First-principles data

At the HSE06 level, a (110)-oriented surface of tetragonal Ag3PdLa4 in P4/mmm (film thickness 13.2 Å) shows a calculated Eg of 0.00 eV.
At the PBEsol level, rhombohedral SnNb6Hf6Si3 in R-3 shows a calculated Eg of 0.00 eV.
At the vdW-DF2 level, a (110)-oriented surface of monoclinic AuRuLa4 in C2/c (film thickness 13.9 Å) shows a calculated Eg of 0.00 eV.
According to HSE06, a (010)-oriented surface of monoclinic MoWLa2C3 in Cm (film thickness 6.8 Å) has a calculated Eg of 0.00 eV.
According to GW (G0W0@PBEsol), Al3PAs2 in I-4m2 has a calculated Eg of 1.89 eV.
At the MS2 level, SbTeSe in C2/m shows a calculated Eg of 0.23 eV.
According to evGW0@r2SCAN, monoclinic Sn3Si2GeN8 in Cm has a calculated Eg of 2.38 eV.
At the PBEsol level, a (11-20)-oriented surface of trigonal Cd3STe2 in P3m1 (film thickness 11.1 Å) shows a calculated Eg of 1.23 eV.
According to HSE06, trigonal RhIr2Mg6 in P-3m1 has a calculated Eg of 0.00 eV.
At the PBEsol+DMFT level, tetragonal ordered W1.5Mo0.5Cr in P4/mmm shows a calculated Eg of 0.00 eV.
According to N12, tetragonal PtIrSc2 in P4/mmm has a calculated Eg of 0.00 eV.
At the HSE12s level, a (010)-oriented surface of orthorhombic Y3Si in Pnma (film thickness 4.5 Å) shows a calculated Eg of 0.00 eV.
At the r2SCAN+SOC level, a (110)-oriented surface of tetragonal AlCu2Ta in P4mm (film thickness 6.0 Å) shows a calculated Eg of 0.00 eV.
In experiments on bulk ZnSe0.5Te0.5 (alloy, F-43m), the band gap is 2.12 eV. At the PBEsol level, a (110)-oriented surface of tetragonal ordered ZnSe0.5Te0.5 in I-42d (film thickness 14.5 Å) shows a calculated Eg of 1.59 eV.
According to HSE06, a (110)-oriented surface of tetragonal ordered Ga0.5Al0.5Sb in I-42d (film thickness 13.0 Å) has a calculated Eg of 1.17 eV.
According to HSE06, the (001) surface of CsBr3 in Pnma (14.3 Å film) has a calculated Eg of 3.55 eV.
At the SG4 level, a (100)-oriented surface of orthorhombic ordered AgTe0.5S0.5 in Cmc2_1 (film thickness 8.9 Å) shows a calculated Eg of 0.86 eV.
At the r2SCAN+rVV10 level, a (110)-oriented surface of tetragonal ordered HgS0.5Se0.5 in I-42d (film thickness 6.4 Å) shows a calculated Eg of 1.00 eV.
According to vdW-DF2, a (110) film of CaP3 (about 11 Å thick, with As for the outermost P) has a calculated Eg of 0.00 eV.
At the LDA level, a (001)-oriented surface of monoclinic RuSbAs in P2_1/c (film thickness 11.4 Å) shows a calculated Eg of 0.00 eV.
At the HSE06 level, orthorhombic Al6Ag6Y2La in Fmmm shows a calculated Eg of 0.00 eV.
According to HSE06, the (010) surface of YCuSTe in P21/c (11.0 Å film) has a calculated Eg of 1.11 eV.
At the vdW-DF3-opt2 level, the (100) surface of MgY2Ga2 in P4/mbm (7.3 Å film) shows a calculated Eg of 0.00 eV.
At the PBEsol level, monoclinic CuCoY4S2 in Pm shows a calculated Eg of 0.00 eV.
At the r2SCAN+SOC level, hexagonal InPd2Ti in P6_3/mmc shows a calculated Eg of 0.00 eV.
According to GAM, orthorhombic NiAg4Fe5 in Pmmm has a calculated Eg of 0.00 eV.
At the PBEsol level, the (100) surface of InAl2P2Sb in Imm2 (12.3 Å film) shows a calculated Eg of 0.58 eV.
According to HSE06, the (101) surface of ScTe4 in P4/mcc (9.7 Å film) has a calculated Eg of 0.66 eV.
At the SCAN+rVV10 level, an isolated sheet of monoclinic ordered InSe0.75S0.25 in Pm (2-layer-thick film) shows a calculated Eg of 1.43 eV.
According to HSE06, tetragonal MnRaSbF in P4/nmm (remark: not the ground state) has a calculated Eg of 0.00 eV.
According to HSE12, a (11-20)-oriented surface of trigonal ordered Sc0.5Al0.5N in P3m1 (film thickness 5.0 Å) has a calculated Eg of 3.12 eV.
According to GW (G0W0@PBEsol), Co4P4TeSe3 in Pc has a calculated Eg of 1.05 eV.